Computed values

NbWMo2S8 (#8), P = 3 GPa / GFN1-xTB (tight binding) / density of states within about 0.4 eV of the Fermi level: 0.315 states/eV per atom
Zr5NbN6 (P-3m1) / TPSS / density of states within about 0.4 eV of the Fermi level: 0.350 states/eV per atom
PbRu3O8 (#12), uniaxial ε_[001] = -3%, ε⊥ = 0 / DFT (PBE) / density of states within about 0.4 eV of the Fermi level: 0.594 states/eV per atom / energy relative to the unstrained cell: 7.925 meV/atom / uniaxial stress, positive in tension: -7.312 GPa
ordered W0.5Mo0.5O2 (#14) / LAK (remark: doubtful) / density of states within about 0.4 eV of the Fermi level: 0.328 states/eV per atom
TiTaAl4 (Imma), +1.5% uniaxial strain along [010] / DFT (PBEsol) / density of states within about 0.4 eV of the Fermi level: 0.482 states/eV per atom / energy relative to the unstrained cell: 1.846 meV/atom / uniaxial stress, positive in tension: 2.461 GPa
Sr3HfMn2O9 (#123) / DFT (r2SCAN) (remark: not the ground state) / density of states within about 0.4 eV of the Fermi level: 0.230 states/eV per atom / spin polarisation near the Fermi level: 12.65 % / largest spin moment on one atom: 2.812 μB
W2NbCN2 (#8), Cm configuration, 67% heteroatomic pairs / DFT (PBE) / density of states within about 0.4 eV of the Fermi level: 0.385 states/eV per atom / energy relative to the Pm order: 10.39 meV/atom
Zr10AlPb6Sn (#162) / DFT (LDA) / density of states within about 0.4 eV of the Fermi level: 0.635 states/eV per atom
RuCuAl12 (Amm2), at 10 GPa / DFT (r2SCAN) / density of states within about 0.4 eV of the Fermi level: 0.361 states/eV per atom
Cr2WHfN4 (#156) / DFT (r2SCAN) (remark: doubtful) / density of states within about 0.4 eV of the Fermi level: 0.542 states/eV per atom
InB7P8 (#25), P = 3 GPa / GFN1-xTB (tight binding) (remark: doubtful: it relaxed to a cell whose proportions differ from the given one's by over 8%) / density of states within about 0.4 eV of the Fermi level: 0.107 states/eV per atom
NbWO4 (#31) / r2SCAN+rVV10 / density of states within about 0.4 eV of the Fermi level: 0.391 states/eV per atom